| formula | symmetry | case | method | calculated energy gap [eV] |
|---|---|---|---|---|
| InGa2P3 | Imm2, #44 | at a pressure of 1 GPa | HSE06@PBE | 2.15 |
| YScInN3 | P3m1, #156 | - | DFT-PBEsol | 1.11 |